First-principles data

LAK + Landauer transport gives F at the Σ11 (113)[1-10] symmetric tilt grain boundary in fcc Al (solute in place of Al, solute density per area 1.08 nm⁻²) (remark: the same calculation in r2SCAN missed its lab check on pure metals' clean boundaries; may not be converged) a specific resistance added to the clean boundary's of 0.055 fΩ m², a specific resistance of 0.415 fΩ m², a mean electron reflection probability of 36.9 % and a Landauer conductance per area of 0.8887 ×10¹⁵ S/m².
PBEsol + Landauer transport predicts that fcc Cu Σ27 (115)[1-10] STGB with P (solute in place of Cu, solute density per area 1.0 nm⁻²) (remark: the same calculation in r2SCAN missed its lab check on pure metals' clean boundaries; may depend on the cell's size; may not be converged; the boundary changed form in its last relaxation) has a specific resistance added to the clean boundary's of 0.085 fΩ m², a specific resistance of 0.206 fΩ m², a mean electron reflection probability of 18.9 % and a Landauer conductance per area of 0.9181 ×10¹⁵ S/m².
LAK + Landauer transport gives asymmetric high-angle Σ27 GB in fcc Ir (35.4°) with (1 -4 1) and (-11 -4 5) terminating planes and interstitial O (site 2 of 123, sorted from most to least stable with an ML potential, 1.06 solute atoms nm⁻²) (remark: the same calculation in r2SCAN missed its lab check on pure metals' clean boundaries; the solute changed the boundary's structure) a specific resistance added to the clean boundary's of 0.032 fΩ m², a specific resistance of 0.681 fΩ m², a mean electron reflection probability (incident from the (1 -4 1) grain) of 58.1 %, a mean electron reflection probability (incident from the (-11 -4 5) grain) of 57.3 % and a Landauer conductance per area of 0.8474 ×10¹⁵ S/m².
PBEsol + Landauer transport gives Zn solute at the fcc Rh Σ3 (111)[1-10] STGB (coherent twin) (solute in place of Rh, solute density per area 1.33 nm⁻²) (remark: the same calculation in r2SCAN missed its lab check on pure metals' clean boundaries; may not be converged) a specific resistance added to the clean boundary's of 0.0751 fΩ m², a specific resistance of 0.153 fΩ m², a mean electron reflection probability of 25.2 % and a Landauer conductance per area of 1.645 ×10¹⁵ S/m².
PBEsol + Landauer transport gives Σ5 (310)[001] symmetric tilt grain boundary of Cu3Au-type Al3Sc with substitutional Ni on Al sites (solute concentration per unit boundary area: 1.89 nm⁻²) (remark: the same calculation in r2SCAN missed its lab check on pure metals' clean boundaries; may not be converged) a specific resistance added to the clean boundary's of 0.16 fΩ m², a specific resistance of 1.92 fΩ m², a mean electron reflection probability of 52.7 % and a Landauer conductance per area of 0.2748 ×10¹⁵ S/m².
LAK + Landauer transport gives Zn at the Σ3 CSL twist boundary on the (110) plane of bcc Mo (solute in place of Mo, solute density per area 1.19 nm⁻²) (remark: the same calculation in r2SCAN missed its lab check on pure metals' clean boundaries; may not be converged) a specific resistance added to the clean boundary's of 0.111 fΩ m², a specific resistance of 0.902 fΩ m², a mean electron reflection probability of 50.1 % and a Landauer conductance per area of 0.5550 ×10¹⁵ S/m².
r²SCAN + Landauer transport gives W-for-Al substitution at the Σ7 [-111] (321) symmetrical tilt GB of NiAl (CsCl prototype) (solute concentration per unit boundary area: 1.09 nm⁻²) (remark: this method missed its lab check on pure metals' clean boundaries; may not be converged) a specific resistance added to the clean boundary's of 0.287 fΩ m², a specific resistance of 1.03 fΩ m², a mean electron reflection probability of 51.7 % and a Landauer conductance per area of 0.5039 ×10¹⁵ S/m².
r²SCAN + Landauer transport gives Ru replacing Cu at the (211) twin in θ-phase CuAl2 (solute concentration per unit boundary area: 2.71 nm⁻²) (remark: this method missed its lab check on pure metals' clean boundaries; may include another fault beside the boundary; may not be converged) a specific resistance added to the clean boundary's of 0.199 fΩ m², a specific resistance of 1.11 fΩ m², a mean electron reflection probability of 51.4 % and a Landauer conductance per area of 0.4622 ×10¹⁵ S/m².
LAK + Landauer transport gives H at the Σ3 symmetric tilt GB (coherent twin, plane (112), axis [1-10]) in bcc W (at interstitial sites, 1.36 atoms nm⁻² of solute) (remark: the same calculation in r2SCAN missed its lab check on pure metals' clean boundaries; may not be converged) a specific resistance added to the clean boundary's of -0.020 fΩ m², a specific resistance of 1.09 fΩ m², a mean electron reflection probability of 44.3 % and a Landauer conductance per area of 0.4075 ×10¹⁵ S/m².
r²SCAN + Landauer transport predicts that Ta substituting for Si at the (131) twin boundary in C54 TiSi2 (2.74 solute atoms per nm², with a the shortest axis and c the longest) (remark: this method missed its lab check on pure metals' clean boundaries; may not be converged) has a specific resistance added to the clean boundary's of 0.76 fΩ m², a specific resistance of 2.70 fΩ m², a mean electron reflection probability of 62.7 % and a Landauer conductance per area of 0.2323 ×10¹⁵ S/m².
PBEsol + Landauer transport gives S at the (11-23)[1-100] symmetric tilt grain boundary in hcp Ru (substituting for Ru, 1.21 solute atoms per nm²) (remark: the same calculation in r2SCAN missed its lab check on pure metals' clean boundaries; may not be converged) a specific resistance added to the clean boundary's of 0.030 fΩ m², a specific resistance of 0.678 fΩ m², a mean electron reflection probability of 54.0 % and a Landauer conductance per area of 0.7960 ×10¹⁵ S/m².